Calculated properties

BeNaB3O6 (Pna21) was studied in r2SCAN, where its shear modulus equals 17.6 GPa, its modulus of elasticity in tension equals 43.7 GPa, its negative ratio of transverse to axial strain equals 0.25, its density ρ equals 2.25 g cm⁻³, its K equals 27.6 GPa and its universal anisotropic index equals 4.8.
Within r2SCAN, VFe5Al4 intermetallic (P4/mmm) is found to have a shear modulus of 96.2 GPa, a modulus of elasticity in tension of 240 GPa, a negative ratio of transverse to axial strain of 0.25, a density ρ of 5.88 g cm⁻³, a K of 158 GPa and a universal anisotropic index of 0.40.
Within r2SCAN, Ti3NSe (Cmcm) is found to have a shear modulus of 85.3 GPa, a modulus of elasticity in tension of 218 GPa, a negative ratio of transverse to axial strain of 0.28, a density ρ of 5.86 g cm⁻³, a K of 158 GPa and a universal anisotropic index of 0.45.
Within r2SCAN, SrLa2Zn9 intermetallic (R-3m) is found to have a shear modulus of 18.9 GPa, a modulus of elasticity in tension of 51.5 GPa, a negative ratio of transverse to axial strain of 0.36, a density ρ of 6.71 g cm⁻³, a K of 61.3 GPa and a universal anisotropic index of 2.0.
YAuGa3 intermetallic (I4mm) was studied in r2SCAN, where its shear modulus equals 39.4 GPa, its modulus of elasticity in tension equals 104 GPa, its negative ratio of transverse to axial strain equals 0.32, its density ρ equals 8.60 g cm⁻³, its K equals 97.2 GPa and its universal anisotropic index equals 0.26.
Within r2SCAN, LaNi2Al intermetallic (R-3m) is found to have a shear modulus of 31.6 GPa, a modulus of elasticity in tension of 84.7 GPa, a negative ratio of transverse to axial strain of 0.34, a density ρ of 6.38 g cm⁻³, a K of 86.9 GPa and a universal anisotropic index of 1.7.
Within r2SCAN, SrRhPdGa2 (P4/nmm) is found to have a shear modulus of 18.6 GPa, a modulus of elasticity in tension of 52.6 GPa, a negative ratio of transverse to axial strain of 0.41, a density ρ of 7.46 g cm⁻³, a K of 97.0 GPa and a universal anisotropic index of 2.7.
Within r2SCAN, Sr2AgAu3Zn4 (P-4m2) is found to have a shear modulus of 11.5 GPa, a modulus of elasticity in tension of 32.7 GPa, a negative ratio of transverse to axial strain of 0.42, a density ρ of 8.86 g cm⁻³, a K of 70.3 GPa and a universal anisotropic index of 4.9.
the silver copper fluoride Ag3CuF6 (P21/c) was studied in r2SCAN, where its shear modulus equals 11.0 GPa, its modulus of elasticity in tension equals 31.4 GPa, its negative ratio of transverse to axial strain equals 0.43, its density ρ equals 6.21 g cm⁻³, its K equals 75.4 GPa and its universal anisotropic index equals 1.6.
Within r2SCAN, the yttrium bismuth vanadium oxide YBiV2O8 (I-4m2) is found to have a shear modulus of 44.8 GPa, a modulus of elasticity in tension of 121 GPa, a negative ratio of transverse to axial strain of 0.35, a density ρ of 5.29 g cm⁻³, a K of 128 GPa and a universal anisotropic index of 3.1.
the barium strontium iron oxide BaSrFe4O8 (Cmc21) was studied in r2SCAN+U, where its shear modulus equals 34.4 GPa, its modulus of elasticity in tension equals 89.7 GPa, its negative ratio of transverse to axial strain equals 0.30, its density ρ equals 4.61 g cm⁻³, its K equals 73.9 GPa and its universal anisotropic index equals 0.15.
BaCaCu2Zn2 intermetallic (P-3m1) was studied in r2SCAN, where its shear modulus equals 9.3 GPa, its modulus of elasticity in tension equals 26.1 GPa, its negative ratio of transverse to axial strain equals 0.40, its density ρ equals 5.21 g cm⁻³, its K equals 39.2 GPa and its universal anisotropic index equals 1.2.
Within r2SCAN, the copper tin sulfide Cu8SnS8 (P-4m2) is found to have a shear modulus of 26.9 GPa, a modulus of elasticity in tension of 73.0 GPa, a negative ratio of transverse to axial strain of 0.36, a density ρ of 4.88 g cm⁻³, a K of 84.8 GPa and a universal anisotropic index of 0.81.
Hf2IrAl3 intermetallic (R-3m) was studied in r2SCAN, where its shear modulus equals 107 GPa, its modulus of elasticity in tension equals 263 GPa, its negative ratio of transverse to axial strain equals 0.23, its density ρ equals 10.5 g cm⁻³, its K equals 164 GPa and its universal anisotropic index equals 0.04.
BaSn2 intermetallic (P-3m1) was studied in r2SCAN, where its shear modulus equals 22.1 GPa, its modulus of elasticity in tension equals 55.2 GPa, its negative ratio of transverse to axial strain equals 0.25, its density ρ equals 5.77 g cm⁻³, its K equals 36.1 GPa and its universal anisotropic index equals 1.9.
the tantalum niobium silicide Ta2NbSi2 (P4/mbm) was studied in r2SCAN, where its shear modulus equals 127 GPa, its modulus of elasticity in tension equals 318 GPa, its negative ratio of transverse to axial strain equals 0.26, its density ρ equals 10.8 g cm⁻³, its K equals 216 GPa and its universal anisotropic index equals 0.13.
Within r2SCAN+rVV10, Sb2TeSe2 (R3m) is found to have a shear modulus of 20.9 GPa, a modulus of elasticity in tension of 52.0 GPa, a negative ratio of transverse to axial strain of 0.24, a density ρ of 6.05 g cm⁻³, a K of 30.7 GPa and a universal anisotropic index of 1.6.
HfPdIn2 intermetallic (P4/mmm) was studied in r2SCAN, where its shear modulus equals 50.5 GPa, its modulus of elasticity in tension equals 133 GPa, its negative ratio of transverse to axial strain equals 0.31, its density ρ equals 11 g cm⁻³, its K equals 119 GPa and its universal anisotropic index equals 0.95.
SrMgZnAl2 intermetallic (Imm2) was studied in r2SCAN, where its shear modulus equals 37.5 GPa, its modulus of elasticity in tension equals 90.3 GPa, its negative ratio of transverse to axial strain equals 0.20, its density ρ equals 3.38 g cm⁻³, its K equals 50.9 GPa and its universal anisotropic index equals 0.12.
Co2Pd intermetallic (P-3m1) was studied in r2SCAN, where its shear modulus equals 86.9 GPa, its modulus of elasticity in tension equals 228 GPa, its negative ratio of transverse to axial strain equals 0.31, its density ρ equals 10.1 g cm⁻³, its K equals 205 GPa and its universal anisotropic index equals 0.97.
Within r2SCAN, LaPdAl2 intermetallic (Cmcm) is found to have a shear modulus of 29.9 GPa, a modulus of elasticity in tension of 80.5 GPa, a negative ratio of transverse to axial strain of 0.34, a density ρ of 5.67 g cm⁻³, a K of 85.8 GPa and a universal anisotropic index of 0.75.
the silver bismuth fluoride AgBi4F13 (I-4) was studied in r2SCAN, where its shear modulus equals 27.7 GPa, its modulus of elasticity in tension equals 70.6 GPa, its negative ratio of transverse to axial strain equals 0.28, its density ρ equals 7.91 g cm⁻³, its K equals 52.5 GPa and its universal anisotropic index equals 0.09.
Within r2SCAN, TiPTe (Immm) is found to have a shear modulus of 54.2 GPa, a modulus of elasticity in tension of 131 GPa, a negative ratio of transverse to axial strain of 0.21, a density ρ of 5.65 g cm⁻³, a K of 72.4 GPa and a universal anisotropic index of 0.67.
the scandium gallium oxide Sc3GaO (P63/mmc) was studied in r2SCAN, where its shear modulus equals 60.8 GPa, its modulus of elasticity in tension equals 150 GPa, its negative ratio of transverse to axial strain equals 0.23, its density ρ equals 4.41 g cm⁻³, its K equals 92.3 GPa and its universal anisotropic index equals 0.46.